Task: estimate the PBE result for a neutral vacant rhenium site in Mo1 O9 Re2 (space group Cmmm) (simulation box of 24 atoms).
Answer: mean radial shift ⟨Δr⟩ of the defect's first neighbours (negative if inward) -0.142 Å and largest host-atom relaxation distance 0.690 Å

Q: What does WC give for C1 Ge1 Pb2 (space group P-4m2)?
A: The electronic density of states near the Fermi level (within about 0.4 eV) is 0.342 states/eV per atom.

Q: What does PBEsol give for HfZrC2 (space group Pmmn)?
A: The electronic density of states near the Fermi level (within about 0.2 eV) is 0.145 states/eV per atom.

Task: estimate the PBEsol result for substitutional selenium on the bromine site in Br1 H2 Li1 O1 (space group Cmcm) (1 out of 8).
Answer: lattice parameter a 8.169 Å, lattice parameter b 7.819 Å, c 7.689 Å, avg. dopant–NN distance (2 neighbors) 2.276 Å and ΔV/V (per-atom volumes) -0.043 %

Task: estimate the PBE result for the (110) surface plane of CrTaO4 (chromium tantalate) (space group I41md) (9.3 Å thick film).
Answer: E_vac − E_VBM 6.18 eV

Task: estimate the HSEsol result for a neutral Ge vacancy in GeSi2O6 (space group C2) (36-atom cell).
Answer: calculated largest gap near EF 3.025 eV, calculated energy of the lowest unoccupied state relative to the highest occupied state 2.929 eV, net spin magnetisation per cell 4 μB and maximum site-projected spin moment 0.691 μB

Q: What does r2SCAN+D4 give for the (110) surface of LiAg2Cd (space group Fm-3m) (4.6 Å film)?
A: The electron work function is 3.73 eV.

Task: estimate the MACE-MPA-0 (machine-learned potential) result for RhAl (space group R-3m).
Answer: volume per atom 13.5 Å³ per atom

Task: estimate the rigid-ion Morse (force field) result for the (010) surface plane of TiSiO4 (titanium orthosilicate) (space group Cmmm) (9.4 Å thick film).
Answer: surface formation energy 1.78 J/m2

Q: What does rev-vdW-DF2 give for substitutional scandium on the molybdenum site (site 2 of 4) in ordered MoS0.75Se1.25 (space group P3m1) (1 out of 12)?
A: The calculated energy of the lowest unoccupied state relative to the highest occupied state is 0.000 eV.

Q: What does PW91 give for substitutional nitrogen on the oxygen site (site 2 of 2) in SiO2 (silica) (space group P6322) (1 out of 24) (remark: doubtful: it includes the strain energy of another functional's geometry)?
A: The substitution energy is 5.46 eV.

Task: estimate the SevenNet-l3i5 (machine-learned potential) result for ordered ScAl0.25Ga0.75O3 (space group R3) (remark: doubtful: the cell and its end members may not have kept one structure).
Answer: mixing energy relative to ScGaO3 and ScAlO3 in the R32 structure 0.033 meV per atom